With harmonic transition-state theory on optB88-vdW//rev-vdW-DF2, we obtain for Ir(CH2CHCH2)(CO)3(ads) → Ir(CO)3(ads) + CH2CHCH2(ads) on Ir(111) (remark: the same calculation in rev-vdW-DF2 missed its lab check on barriers; a bond is so stretched that an adsorbate may be little more than its pieces; a ligand is bound by another atom than usual; it probably has a faster way to split) a log10 of the forward rate constant in s⁻¹ (200 °C) of 5.8, a log10 of the forward rate constant in s⁻¹ (300 °C) of 6.9 and a log10 of the forward rate constant in s⁻¹ (400 °C) of 7.6.
Calculations on *C2H2 → *CHC + *H on t-WSi2(112) (tetragonal phase, Si-terminated) with harmonic transition-state theory on rev-vdW-DF2 (remark: this method missed its lab check on barriers) yield a log10 of the forward rate constant in s⁻¹ (200 °C) of 5.0, a log10 of the forward rate constant in s⁻¹ (300 °C) of 6.5, a log10 of the forward rate constant in s⁻¹ (400 °C) of 7.5, a log10 of the backward rate constant in s⁻¹ (300 °C, per site at unit coverages) of 2.4 and a log10 of the reaction probability per collision from the gas (300 °C) of 0.0.
Calculations on the reaction CH2CCCHCHCHCO* → CH2CCCHCHCH* + CO* on Rh(211) with harmonic transition-state theory on RPBE//rev-vdW-DF2 yield a log10 of the forward rate constant in s⁻¹ (200 °C) of 7.3, a log10 of the forward rate constant in s⁻¹ (300 °C) of 8.4, a log10 of the forward rate constant in s⁻¹ (400 °C) of 9.2 and a log10 of the backward rate constant in s⁻¹ (300 °C, per site at unit coverages) of 0.3.
Calculations on CH3I(a) → CH3(a) + I(a) on the Mo(110) facet with harmonic transition-state theory on rev-vdW-DF2 (remark: this method missed its lab check on barriers) yield a log10 of the forward rate constant in s⁻¹ (200 °C) of 10.7, a log10 of the forward rate constant in s⁻¹ (300 °C) of 11.1, a log10 of the forward rate constant in s⁻¹ (400 °C) of 11.4, a log10 of the backward rate constant in s⁻¹ (300 °C, per site at unit coverages) of -7.9 and a log10 of the reaction probability per collision from the gas (300 °C) of 0.0.
Calculations on the reaction Al(C2H5)3* → Al(C2H5)2* + C2H5* on Al/Ni-terminated NiAl(110) precovered with 4.3 CO per nm² (0.94 nm² cell) with harmonic transition-state theory on RPBE//rev-vdW-DF2 (remark: it may split as it lands; may be too fast, as any rise to the separated fragments isn't counted; the reactant is unbound in this method, so this means little) yield a log10 of the forward rate constant in s⁻¹ (200 °C) of 12.6, a log10 of the forward rate constant in s⁻¹ (300 °C) of 12.8 and a log10 of the forward rate constant in s⁻¹ (400 °C) of 13.0.
With harmonic transition-state theory on rev-vdW-DF2, we obtain for the reaction CH3NCH* → CH3N* + CH* on Si/Ti-terminated C54-TiSi2(131) (axes a < b < c) (remark: this method missed its lab check on barriers; the surface itself rearranges) a log10 of the forward rate constant in s⁻¹ (200 °C) of 1.7, a log10 of the forward rate constant in s⁻¹ (300 °C) of 3.8, a log10 of the forward rate constant in s⁻¹ (400 °C) of 5.3 and a log10 of the backward rate constant in s⁻¹ (300 °C, per site at unit coverages) of -5.1.
With harmonic transition-state theory on r2SCAN+rVV10//rev-vdW-DF2, we obtain for CH3C(C)CH3(a) → CH3C(C)CH2(a) + H(a) on the Ru(10-11) facet (remark: the same calculation in rev-vdW-DF2 missed its lab check on barriers) a log10 of the forward rate constant in s⁻¹ (200 °C) of 11.0, a log10 of the forward rate constant in s⁻¹ (300 °C) of 11.2, a log10 of the forward rate constant in s⁻¹ (400 °C) of 11.4 and a log10 of the backward rate constant in s⁻¹ (300 °C, per site at unit coverages) of 4.9.
Calculations on the reaction SiClN(C(CH3)(NCH3))(CH3)* → SiN(C(CH3)(NCH3))(CH3)* + Cl* on Ru/Si-terminated CsCl-type RuSi(110) with harmonic transition-state theory on rev-vdW-DF2 (remark: this method missed its lab check on barriers; the surface itself rearranges) yield a log10 of the forward rate constant in s⁻¹ (200 °C) of 2.1, a log10 of the forward rate constant in s⁻¹ (300 °C) of 4.0 and a log10 of the forward rate constant in s⁻¹ (400 °C) of 5.3.
Calculations on CHCHCHCC* decomposition to CCHCHCC* + H* over Mo/N-terminated β-Mo2N(001) with harmonic transition-state theory on optB88-vdW//rev-vdW-DF2 (remark: the same calculation in rev-vdW-DF2 missed its lab check on barriers) yield a log10 of the forward rate constant in s⁻¹ (200 °C) of 4.2, a log10 of the forward rate constant in s⁻¹ (300 °C) of 5.9, a log10 of the forward rate constant in s⁻¹ (400 °C) of 7.1 and a log10 of the backward rate constant in s⁻¹ (300 °C, per site at unit coverages) of 6.5.
With harmonic transition-state theory on optB88-vdW//rev-vdW-DF2, we obtain for the reaction Ni(dmap)* + O* → Ni(CH3N(CH3)CH2C(CH3)O)* + OH* on Ni(111) (dmap: 1-dimethylamino-2-propoxide) (remark: the same calculation in rev-vdW-DF2 missed its lab check on barriers) a log10 of the forward rate constant in s⁻¹ (200 °C, per site at unit coverages) of 2.1, a log10 of the forward rate constant in s⁻¹ (300 °C, per site at unit coverages) of 4.1, a log10 of the forward rate constant in s⁻¹ (400 °C, per site at unit coverages) of 5.5 and a log10 of the backward rate constant in s⁻¹ (300 °C, per site at unit coverages) of 5.3.
Calculations on the surface reaction Si3H8(ads) + Cl(ads) → SiH3SiH2SiH2(ads) + HCl(ads) on Si-terminated PtSi(011) (lattice parameters b < a < c) with harmonic transition-state theory on r2SCAN+rVV10//rev-vdW-DF2 (remark: the same calculation in rev-vdW-DF2 missed its lab check on barriers) yield a log10 of the forward rate constant in s⁻¹ (200 °C, per site at unit coverages) of -1.1, a log10 of the forward rate constant in s⁻¹ (300 °C, per site at unit coverages) of 1.2, a log10 of the forward rate constant in s⁻¹ (400 °C, per site at unit coverages) of 2.8 and a log10 of the backward rate constant in s⁻¹ (300 °C, per site at unit coverages) of 5.9.
With harmonic transition-state theory on RPBE//rev-vdW-DF2, we obtain for the reaction cyclo[C(CH2CH3)(SiCl2)CHCHCHCH]* → cyclo[C(CH2CH3)(SiCl)CHCHCHCH]* + Cl* on Si-terminated IrSi(011) (axes b < a < c) a log10 of the forward rate constant in s⁻¹ (200 °C) of 9.7, a log10 of the forward rate constant in s⁻¹ (300 °C) of 10.2, a log10 of the forward rate constant in s⁻¹ (400 °C) of 10.6 and a log10 of the backward rate constant in s⁻¹ (300 °C, per site at unit coverages) of 7.7.
Calculations on the reaction TaNCl4* → TaCl4* + N* on N-terminated ε-TaN(10-11) with harmonic transition-state theory on RPBE//rev-vdW-DF2 (remark: the barrier may be far too high, as the path may not begin at the reactant's lowest pose; only an estimate, as no saddle converged) yield a log10 of the forward rate constant in s⁻¹ (200 °C) of 2.0, a log10 of the forward rate constant in s⁻¹ (300 °C) of 3.7, a log10 of the forward rate constant in s⁻¹ (400 °C) of 4.9 and a log10 of the backward rate constant in s⁻¹ (300 °C, per site at unit coverages) of -1.0.
Calculations on H loss from cyclo[CH2CH2CH2CH2CH2CH]* to the surface, giving cyclo[CH2CH2CH2CH2CHCH]* + H*, on Cu(111) with harmonic transition-state theory on RPBE//rev-vdW-DF2 yield a log10 of the forward rate constant in s⁻¹ (200 °C) of 5.3, a log10 of the forward rate constant in s⁻¹ (300 °C) of 6.8, a log10 of the forward rate constant in s⁻¹ (400 °C) of 7.8 and a log10 of the backward rate constant in s⁻¹ (300 °C, per site at unit coverages) of 3.7.
With harmonic transition-state theory on optB88-vdW//rev-vdW-DF2, we obtain for the reaction CH2NH2* → CH2* + NH2* on W(110) (remark: the same calculation in rev-vdW-DF2 missed its lab check on barriers) a log10 of the forward rate constant in s⁻¹ (200 °C) of 6.2, a log10 of the forward rate constant in s⁻¹ (300 °C) of 7.5, a log10 of the forward rate constant in s⁻¹ (400 °C) of 8.4 and a log10 of the backward rate constant in s⁻¹ (300 °C, per site at unit coverages) of -3.0.
With harmonic transition-state theory on rev-vdW-DF2, we obtain for CNH2* → NH2* + C* on Al/Ir-terminated IrAl(110) (remark: this method missed its lab check on barriers; the surface itself rearranges) a log10 of the forward rate constant in s⁻¹ (200 °C) of -4.1, a log10 of the forward rate constant in s⁻¹ (300 °C) of -1.1, a log10 of the forward rate constant in s⁻¹ (400 °C) of 1.1 and a log10 of the backward rate constant in s⁻¹ (300 °C, per site at unit coverages) of 7.4.
Calculations on the reaction Al(CH3CH(CH2)CH3)F2* → Al(CH3CH(CH2)CH3)F* + F* on Al-terminated Al3Ta(110) with harmonic transition-state theory on r2SCAN+rVV10//rev-vdW-DF2 (remark: the same calculation in rev-vdW-DF2 missed its lab check on barriers) yield a log10 of the forward rate constant in s⁻¹ (200 °C) of 4.0, a log10 of the forward rate constant in s⁻¹ (300 °C) of 5.6, a log10 of the forward rate constant in s⁻¹ (400 °C) of 6.8, a log10 of the backward rate constant in s⁻¹ (300 °C, per site at unit coverages) of 12.3 and a log10 of the reaction probability per collision from the gas (300 °C) of 0.0.
With harmonic transition-state theory on r2SCAN+rVV10//rev-vdW-DF2, we obtain for the decomposition of adsorbed H2O to adsorbed OH and adsorbed H on the silicon-terminated (10-11) face of hexagonal MoSi2 (remark: the same calculation in rev-vdW-DF2 missed its lab check on barriers) a log10 of the forward rate constant in s⁻¹ (200 °C) of 9.7, a log10 of the forward rate constant in s⁻¹ (300 °C) of 10.2, a log10 of the forward rate constant in s⁻¹ (400 °C) of 10.5, a log10 of the backward rate constant in s⁻¹ (300 °C, per site at unit coverages) of -1.8 and a log10 of the reaction probability per collision from the gas (300 °C) of -1.3.
With harmonic transition-state theory on r2SCAN+rVV10//rev-vdW-DF2, we obtain for bond scission in adsorbed SiF2I yielding SiFI* + F* on the Ni/Si termination of NiSi(010) (Miller indices for b < a < c) (remark: the same calculation in rev-vdW-DF2 missed its lab check on barriers) a log10 of the forward rate constant in s⁻¹ (200 °C) of 8.0, a log10 of the forward rate constant in s⁻¹ (300 °C) of 8.8, a log10 of the forward rate constant in s⁻¹ (400 °C) of 9.4 and a log10 of the backward rate constant in s⁻¹ (300 °C, per site at unit coverages) of 2.1.
Calculations on Al(C2H5)3Br(a) → Al(C2H5)3(a) + Br(a) on the Al-terminated (110) face of Al3Ti with harmonic transition-state theory on rev-vdW-DF2 (remark: this method missed its lab check on barriers; a reactant or product has no intact minimum) yield a log10 of the forward rate constant in s⁻¹ (200 °C) of 9.2, a log10 of the forward rate constant in s⁻¹ (300 °C) of 9.9 and a log10 of the forward rate constant in s⁻¹ (400 °C) of 10.4.
With harmonic transition-state theory on r2SCAN+rVV10//rev-vdW-DF2, we obtain for the elementary step CH3CCCCH2* → CH2CCCCH2* + H* at the Co/Si-terminated (110) surface of CoSi2 (remark: the same calculation in rev-vdW-DF2 missed its lab check on barriers) a log10 of the forward rate constant in s⁻¹ (200 °C) of 6.0, a log10 of the forward rate constant in s⁻¹ (300 °C) of 7.2, a log10 of the forward rate constant in s⁻¹ (400 °C) of 8.0 and a log10 of the backward rate constant in s⁻¹ (300 °C, per site at unit coverages) of 9.2.
With harmonic transition-state theory on optB88-vdW//rev-vdW-DF2, we obtain for the reaction TiHCpCl2* + H* → TiCpCl2* + H2* on Al-terminated γ-TiAl(110) (remark: the same calculation in rev-vdW-DF2 missed its lab check on barriers; only an estimate, as no saddle converged) a log10 of the forward rate constant in s⁻¹ (200 °C, per site at unit coverages) of 1.7, a log10 of the forward rate constant in s⁻¹ (300 °C, per site at unit coverages) of 3.7, a log10 of the forward rate constant in s⁻¹ (400 °C, per site at unit coverages) of 5.1 and a log10 of the backward rate constant in s⁻¹ (300 °C, per site at unit coverages) of 7.5.
With harmonic transition-state theory on rev-vdW-DF2, we obtain for the reaction Hf(N(CH3)2)2(NH2)* → Hf(N(CH3)2)2* + NH2* on Hf/N-terminated HfN(100) (remark: this method missed its lab check on barriers; the program warned about an electronic state) a log10 of the forward rate constant in s⁻¹ (200 °C) of 4.9, a log10 of the forward rate constant in s⁻¹ (300 °C) of 6.4, a log10 of the forward rate constant in s⁻¹ (400 °C) of 7.5 and a log10 of the backward rate constant in s⁻¹ (300 °C, per site at unit coverages) of 8.8.
With harmonic transition-state theory on r2SCAN+rVV10//rev-vdW-DF2, we obtain for the reaction Co(CO)3* → Co(CO)2* + CO* on Al/Co-terminated CoAl(110) (remark: the same calculation in rev-vdW-DF2 missed its lab check on barriers; the energy of spin polarization is rev-vdW-DF2's; may be too high, as its change with spin is borrowed; an earlier saddle may be higher; the slab's lower magnetic state isn't used) a log10 of the forward rate constant in s⁻¹ (200 °C) of 9.5, a log10 of the forward rate constant in s⁻¹ (300 °C) of 10.1, a log10 of the forward rate constant in s⁻¹ (400 °C) of 10.6 and a log10 of the backward rate constant in s⁻¹ (300 °C, per site at unit coverages) of 3.0.